Simulation summary

* Th3In (Pm-3m): r²SCAN signed spin polarisation of the current (majority +, minority −) 0.0 %, lowest plasma frequency ωp along any direction 4.24 eV, maximum directional plasma frequency ωp,max 4.24 eV, resistivity scaling figure of merit ρ0 × λ 13.5 10⁻¹⁶ Ω m², ρλ along the best axis 13.5 10⁻¹⁶ Ω m², resistivity times electron mean free path along the axis where the product is largest 13.5 10⁻¹⁶ Ω m²
* LuNiIrB2 (I-4m2): r²SCAN signed spin polarisation of the current (majority +, minority −) 0.0 %, lowest plasma frequency ωp along any direction 4.90 eV, maximum directional plasma frequency ωp,max 6.52 eV, resistivity scaling figure of merit ρ0 × λ 11.2 10⁻¹⁶ Ω m², ρλ along the best axis 7.9 10⁻¹⁶ Ω m², resistivity times electron mean free path along the axis where the product is largest 14.2 10⁻¹⁶ Ω m²
* CoSi (P-62m): r²SCAN signed spin polarisation of the current (majority +, minority −) 0.0 %
* BaGa2H2 (P-3m1): r2SCAN+rVV10 signed spin polarisation of the current (majority +, minority −) 0.0 %, rms electron velocity at the Fermi level 5.31 10⁵ m/s, lowest plasma frequency ωp along any direction 1.06 eV, resistivity scaling figure of merit ρ0 × λ 168.1 10⁻¹⁶ Ω m², ρλ along the best axis 152.9 10⁻¹⁶ Ω m², resistivity times electron mean free path along the axis where the product is largest 209.7 10⁻¹⁶ Ω m²
* ScFeB2 (Pnma): r²SCAN signed spin polarisation of the current (majority +, minority −) 20 %, lowest plasma frequency ωp along any direction 1.23 eV, maximum directional plasma frequency ωp,max 1.45 eV, resistivity scaling figure of merit ρ0 × λ 62.2 10⁻¹⁶ Ω m², ρλ along the best axis 58.7 10⁻¹⁶ Ω m², resistivity times electron mean free path along the axis where the product is largest 67.6 10⁻¹⁶ Ω m²
* Nd2SbTe3 (P4mm): r2SCAN+rVV10 signed spin polarisation of the current (majority +, minority −) 0.0 %, rms electron velocity at the Fermi level 11.66 10⁵ m/s, lowest plasma frequency ωp along any direction 0.59 eV, resistivity scaling figure of merit ρ0 × λ 36.4 10⁻¹⁶ Ω m², ρλ along the best axis 24.4 10⁻¹⁶ Ω m², maximum directional plasma frequency ωp,max 4.91 eV
* Hf3Sb (I-4): r²SCAN signed spin polarisation of the current (majority +, minority −) 0.0 %, lowest plasma frequency ωp along any direction 1.17 eV, maximum directional plasma frequency ωp,max 1.88 eV, resistivity scaling figure of merit ρ0 × λ 46.2 10⁻¹⁶ Ω m², ρλ along the best axis 29.8 10⁻¹⁶ Ω m², resistivity times electron mean free path along the axis where the product is largest 63.6 10⁻¹⁶ Ω m²
* NaLa2Zn5Br2 (R-3m): r²SCAN signed spin polarisation of the current (majority +, minority −) 0.0 %, lowest plasma frequency ωp along any direction 0.17 eV, maximum directional plasma frequency ωp,max 2.89 eV, resistivity scaling figure of merit ρ0 × λ 49.9 10⁻¹⁶ Ω m², ρλ along the best axis 33.3 10⁻¹⁶ Ω m², rms electron velocity at the Fermi level 5.04 10⁵ m/s